Calculations on PtCuAl₃ [P3m1, #156] with EAM (force field) (remark: doubtful: it relaxed to a cell whose proportions differ from the given one's by over 8%) yield a K_0 of 87 GPa.

Calculations on Ag₃Cu₃Sn₂ [Pm, #6] with PET-OMAD-S (machine-learned potential) yield a G_H of 32.64 GPa and a Hill-averaged Young's modulus of 88.59 GPa.